Crystal & Symmetry & Case & Theory & Energy of formation [eV per atom] \\
\hline
MgPtHg8 & P4/mmm & no spin & r2SCAN meta-GGA & 0.03 \\
Tl2NiPtO6 & R3 & - & r²SCAN+U & -0.90 \\
Mg5Hg3Sb & P63/mcm & - & r2SCAN meta-GGA & -0.17 \\
KFe$_2$AsSe & Amm2, #38 & - & r2SCAN meta-GGA & -0.57 \\